{"formula": "thermal ALD of TiSi2 on Si/Ti-terminated C54-TiSi2(131) (axes a < b < c) from TiI4, then SiH3N(CH3)2", "case": "doses: 10 Pa for 2 s then 100 Pa for 10 s, with 5 s purges", "xc": "a mean-field microkinetic model on RPBE//rev-vdW-DF2 (worse than guessing on published processes)", "remark": "this model missed its lab check; saturation is unsure, as dense layers rebuild the surface; near this end, etching may be this functional's error", "highest temperature of the ALD window (scanned from 50 to 400 °C) [°C]": 350}
{"formula": "amorphous In-Ga-Zn oxide (In:Ga:Zn = 1:4:1)", "case": "O atom (bonded to 3 Ga; 3.94 Å from the defect) at an O vacancy holding two H (charge +2; as one H on metal and a hydroxyl; the missing O was bonded to 1 In, 1 Ga and 1 Zn; nearest metals Ga at 2.1 Å, Zn at 2.2 Å, In at 2.7 Å, Ga at 2.8 Å and Zn at 3.1 Å)", "xc": "LAK on r²SCAN geometries", "remark": "such values missed their lab check; a learned potential made the glass", "quadrupole coupling C_Q of ¹⁷O [MHz]": 5.73}
{"formula": "Pt2Si", "sg": "I4/mmm", "case": "free-standing 0.66 nm thick (101) film, 6 atomic layers, both faces Pt-terminated and cut 0.82 Å above the next Si layer, 300 K, current along [010]", "xc": "r²SCAN", "remark": "not checked against measurements", "ballistic conductance per width [G₀/nm]": 4.17, "ballistic conductance per cross-sectional area [×10¹⁵ S/m²]": 0.491, "ratio to the bulk's ballistic conductance per area": 0.989, "ratio to the bulk's conductivity (at the same constant relaxation time)": 0.931}
{"formula": "substrate-free ZrO2 film 6 cation layers thick, cut parallel to the (101) plane of the tetragonal P42/nmc crystal", "case": "indexed on a 3.6 × 3.6 × 5.2 Å cell, clean surfaces, 1 Hf substituting for Zr per 45 Å² cell, dopants in the central layers", "xc": "r²SCAN+rVV10", "remark": "not checked against measurements", "mean change on doping in the bond vectors of cation layer 1 (counted from the surface, mean of both faces) [Å]": 0.03, "mean change on doping in the bond vectors of cation layer 2 (counted from the surface, mean of both faces) [Å]": 0.01, "mean change on doping in the bond vectors of cation layer 3 (counted from the surface, mean of both faces) [Å]": 0.01}
{"formula": "Si(100)-(2×1) surface with all dimers doubly occupied by Cl (one per dimer atom)", "case": "one impact of a neutral 5 eV Cl atom, impinging normally, impact parameters 1.91 Å (Si, 1.2 Å below the top) and 0.14 Å (Si, 2.5 Å below the top), slab 0 K", "xc": "RPBE on r²SCAN geometries", "remark": "not checked against measurements; one trajectory, not a mean", "lasting energy change (of the relaxed slab holding the Cl and whatever left it, at rest, over the untouched slab and the free projectile) [eV]": -0.70}
{"formula": "solid C7H20BNSi (SMILES [BH3-][N+]1([Si](C)(C)C)CCCC1)", "case": "molecular crystal, SG P21/c, 4 f.u./primitive cell", "xc": "rev-vdW-DF2", "remark": "this method missed its lab check on differences between like compounds", "change in zero-point energy on sublimation [kJ/mol]": -3.6}
{"formula": "reaction in which ClO⁻ in water oxidizes the silicon–silicon bond of the Si model cluster SiF3-SiH3", "case": "multistep oxidation in 1 M etchant with 3 extra explicit solvent waters", "xc": "DLPNO-CCSD(T)/CBS//B3LYP-D4 plus ωB97M-V/SMD solvation", "remark": "this method missed its lab check", "Gibbs energy of the reactant complex relative to the separated reactants (25 °C) [kJ/mol]": 44.6, "Gibbs energy of the intermediate relative to the separated reactants (adduct, 25 °C) [kJ/mol]": -15.3, "Gibbs energy of the second transition state relative to the separated reactants (2 Si-O bonds form, Si-Si breaks, O-Cl breaks and 2 H transfers, 25 °C) [kJ/mol]": 53.5, "Gibbs energy of the product complex relative to the separated reactants (25 °C) [kJ/mol]": -502.5}
{"formula": "reaction Ir(CH3C(O)CHC(CH2)O)(acac)* → Ir(acac)* + CH3C(O)CHC(CH2)O* on Al/Ir-terminated IrAl(110)", "case": "acac: acetylacetonate", "xc": "harmonic transition-state theory on optB88-vdW//rev-vdW-DF2", "remark": "the same calculation in rev-vdW-DF2 missed its lab check on barriers", "log10 of the forward rate constant in s⁻¹ (200 °C)": 7.2, "log10 of the forward rate constant in s⁻¹ (300 °C)": 8.4, "log10 of the forward rate constant in s⁻¹ (400 °C)": 9.2, "log10 of the backward rate constant in s⁻¹ (300 °C, per site at unit coverages)": 7.2}
{"formula": "α-cristobalite SiO2(101) surface with 4.9 single silanol groups per nm²", "case": "C atom (in C4H13N2OV; bonded to 3 H and N; one of 4 alike) of the adsorbed product of the step O-V(NMe2)3* + H2O → O-V(NMe2)2(OH)* + HNMe2 (earlier: V(NMe2)4 binds at O-H and loses NMe2 as HNMe2), adsorbate coverage of 0.61 per nm²", "xc": "PBEsol ΔSCF on r²SCAN+rVV10 geometries", "remark": "not checked against measurements; the product may have lower forms", "core-level C 1s binding-energy shift (relative to C bonded to 4 H in gaseous CH4) [eV]": 0.34}
{"formula": "an As vacancy near the interface of pseudomorphic In0.5Al0.5As on In0.5Ga0.5As(001)", "case": "2.2 Å into the In0.5Al0.5As from interface 1, at a site bonded to 2 Al + 2 In", "xc": "HSE", "remark": "one site in one model; one charge is only metastable; this method missed its lab check", "transition level above valence band of In0.5Al0.5As (+1/-1) [eV]": 0.97, "transition level below conduction band of In0.5Al0.5As (+1/-1) [eV]": 0.37, "transition level above valence band of In0.5Ga0.5As (0/-1) [eV]": 0.66, "transition level below conduction band of In0.5Ga0.5As (0/-1) [eV]": -0.15, "transition level above valence band of In0.5Al0.5As (0/-1) [eV]": 0.88, "transition level below conduction band of In0.5Al0.5As (0/-1) [eV]": 0.45}
{"formula": "amorphous InGaZnO4 with 6.9 OH per nm²", "case": "band of the scissor of SiH2 bonded to two O (one mode per cell) at the reacting site after the step O-H* + O-SiH3* → (O)2SiH2* + H2 (earlier: SiH3(NiPr2) binds at O-H and loses NiPr2 as HNiPr2), 1.2 nm² cell", "xc": "rev-vdW-DF2", "remark": "such values missed their lab check in r2SCAN+rVV10; one small patch, and a learned potential made the glass; the product may have lower forms", "harmonic wavenumber [cm-1]": 961}
{"formula": "hydroxylated monoclinic HfO2(001), with 7.6 bridging OH per nm²", "case": "reaction O-H* + AlCl3 → O-AlCl2* + HCl (first ligand exchange), 1.06 nm² cell", "xc": "HSE06-D3(BJ)//r²SCAN+rVV10", "remark": "r2SCAN+rVV10 missed its lab check on barriers", "activation barrier (from the adsorbed state) [eV]": 0.99, "transition-state energy (relative to the separated reactants) [eV]": -2.11, "reverse barrier (from an intermediate) [eV]": 0.71}
{"formula": "third transition state in the aqueous cleavage of the Si-Si bond of SiH3-SiH3 (a cluster model of silicon) by OH⁻", "case": "4 further explicit waters, etchant at 1 mol/L, associative path; at this point: H transfer", "xc": "ωB97M-V/SMD//B3LYP-D4", "intrinsic atomic orbital charge on the central Si [e]": 1.01, "intrinsic atomic orbital charge on the leaving Si [e]": -0.08}
{"formula": "amorphous indium gallium oxide with an atomic In:Ga ratio of 2:1", "case": "O atom (bonded to 2 In and 1 Ga; 2.91 Å from the defect) at an O vacancy holding two H (charge 0; as two H on metals; the missing O was bonded to 2 In and 2 Ga; nearest metals Ga at 2.0 Å, Ga at 2.0 Å, In at 2.6 Å, In at 2.6 Å and Ga at 3.5 Å)", "xc": "HSE06 on r²SCAN geometries", "remark": "such values missed their lab check; a learned potential made the glass", "quadrupole coupling C_Q of ¹⁷O [MHz]": 5.69}
{"formula": "rhombohedral Bi2Se3", "case": "point defect C_Bi", "xc": "r²SCAN+rVV10 with HSE06 band edges + a hydrogenic model with r²SCAN's band mass", "remark": "spin-orbit coupling matters here, and is left out; this method missed its lab check", "transition level above valence band (+1/0) [eV]": 0.81, "transition level below conduction band (+1/0) [eV]": 0.00}
{"formula": "gas-phase abstraction Rh(EtCp)(chd) + H → Rh(cyclo[CH2CHCHCHCHCH])(EtCp) + H2", "case": "chd: 1,3-cyclohexadiene", "xc": "PW6B95-D3(BJ)//ωB97X-D3(BJ)", "remark": "the same calculation in ωB97M-V missed its lab check on transition metals' reaction enthalpies", "reaction enthalpy at 298 K [kJ/mol]": -99.2}